Simulation summary

| Compound | Symmetry | Functional | Bulk modulus [GPa] |
|---|---|---|---|
| Ge2 Ir1 Li1 O6 | R3 | MACE-MPA-0 (machine-learned potential) | 134 |